First-principles data

formula; symmetry; method; result
tetragonal Bi₂Ca₂Sr₂O; #139; r2SCAN+rVV10; "Ca–O nearest-neighbor distance 2.41 Å; Sr–O nearest-neighbor distance 2.80 Å; Ca–Bi nearest-neighbor distance 3.33 Å"
tetragonal Au₄Cu₂Sr; #139; r2SCAN meta-GGA; "shortest Cu–Cu bond length 2.61 Å; shortest Au–Au bond length 2.79 Å; Sr–Au nearest-neighbor distance 3.00 Å"
hexagonal Sn₃AlZr₅; #193; r2SCAN meta-GGA; "Zr–Al nearest-neighbor distance 2.77 Å; shortest Zr–Zr bond length 2.95 Å; Zr–Sn nearest-neighbor distance 2.99 Å"
orthorhombic In₅Ir₂Sr; #71; r2SCAN meta-GGA; "Ir–In nearest-neighbor distance 2.60 Å; Sr–In nearest-neighbor distance 3.62 Å"
monoclinic PaIn₂NaSe₄; #10; r2SCAN+rVV10; "Pa–Se nearest-neighbor distance 2.70 Å; Na–Se nearest-neighbor distance 2.94 Å; In–Se nearest-neighbor distance 3.11 Å"
TcI3Br; P21/m; r2SCAN+rVV10; "Tc–Br nearest-neighbor distance 2.48 Å; Tc–I nearest-neighbor distance 2.67 Å"
K2CdFeO4; I-4; r2SCAN+U; "Fe–O nearest-neighbor distance 1.80 Å; Cd–O nearest-neighbor distance 2.18 Å; K–O nearest-neighbor distance 2.67 Å"
orthorhombic Cu₅Pt₆Ge; #65; r2SCAN meta-GGA; "Pt–Cu nearest-neighbor distance 2.57 Å; Pt–Ge nearest-neighbor distance 2.58 Å"